We ran r2SCAN+rVV10 on Cu1 Na1 O3 Rb4 [Immm] and found that its computed energy band gap is 1.25 eV.
When Ca20PbHgSn6As6Se18 [P-31m] is calculated with r2SCAN+rVV10, the V/N is 26.7 Å³/atom.